{"formula": "trigonal Bi2S3", "sg": "P31c", "case": "-1.6% (0001) biaxial strain", "xc": "DFT-PBEsol", "hole conductivity effective mass (directional harmonic mean) [m₀]": 0.449, "ΔE vs. the undeformed cell [meV per atom]": 3.005, "average in-plane normal stress (+ tensile, − compressive) [GPa]": -1.223}